First-principles data

formula, space group, system, functional, electron affinity (EA) [eV], experimental value
monoclinic ZrO₂, -, "(110) surface plane, 10.9 Å thin film", HISS, 1.40, ZrO2 (phase not stated): electron affinity 2.5 eV
CsTlTeSe₂, "C2/m, no. 12", "(010) surface plane, 10.7 Å thin film", HSE06, 2.65, -
CuPbAsO₄, "P-1, no. 2", "(010) surface plane, 11.4 Å thin film", WC, 3.53, -
Tl₂SeBr₆, "I4/m, no. 87", "(101) surface plane, 5.9 Å thin film", r2SCAN, 4.74, -
CsGeBiBr6, P312, "(11-20) surface, 10.9 Å film", WC, 3.49, -
InAl₃P₂Sb₂, "R3m, no. 160", "(11-20) surface plane, 8.4 Å thin film", PBEsol+D3, 4.02, -
vacancy-ordered double perovskite Rb₂ZrCl₆, -, "(111) surface plane, 11.7 Å thin film", r²SCAN+rVV10, 3.16, -
PtSe₂Br₂, "C2/m, no. 12", "2D form, number of layers: 3", optB88-vdW, 5.38, -
Zn3SSe2, I-4m2, "(100) surface, 7.8 Å film", r2SCAN, 3.50, -
MgAl₂Se₄, "R-3m, no. 166", "2D form, number of layers: 2", r²SCAN+D3(BJ), 3.29, -
NiGaO₃, -, "film with its surfaces parallel to the (001) planes, ~9 Å thick ({0001} of the parent hexagonal lattice), outermost Ga replaced by In", SCAN+rVV10, 4.12, -
BiAsSe₃, "R3m, no. 160", "2D form, number of layers: 2", rVV10, 5.31, -
LaTlI, -, 2D form, HSE06, 3.53, -
6H-PbI₂, -, "2D form, number of layers: 2", rev-vdW-DF2, 4.07, -
Ba₄P₂O, "Cmce, no. 64", "(110) surface plane, 9.7 Å thin film", vdW-DF-C09, 0.46, -
K₂Pb₂Ge₂O₇, "P-3, no. 147", "(10-10) surface plane, 10.0 Å thin film", HSE06, 1.83, -